| formula | symmetry | system | theory | remark | result |
|---|---|---|---|---|---|
| ordered TaAs0.5P0.5 | Imm2 | +0.5% biaxial strain in the (001) plane | DFT-PBE | - | cell volume per atom 17 Å³/atom |
| Li4InVO6 | Cm | - | DFT-PBE | - | formation energy per atom -2.1 eV/atom |
| CuZr | Pm-3m | - | DFT (r2SCAN) | doubtful | total magnetic moment per atom 0.0 μB per atom |
| RbKNb2O6 | P4/mmm | - | DFT-PBEsol | - | electron effective mass m* 0.38 m0 |
| Bi3SbS6 | R3m | - | SCAN | - | mh* (harmonic average over directions) 0.318 m0 |
| Hg3ZnSSe3 | R3m | - | DFT (LDA) | doubtful: it includes the strain energy of another functional's geometry | formation energy per atom -0.3 eV/atom |
| Ti2WGe6 | C222 | -1.5% biaxial strain in the (001) plane | DFT-PBEsol | - | electronic density of states near the Fermi level (within about 0.2 eV) 0.313 states/eV per atom; energy difference ΔE with respect to the unstrained lattice 7.986 meV/atom; average of the two in-plane principal stresses (tension taken as positive) -5.658 GPa |
| tetragonal PbTiO3 | - | -0.75% uniaxial strain along [110] | DFT-PBE | - | average transverse strain 0.375 % |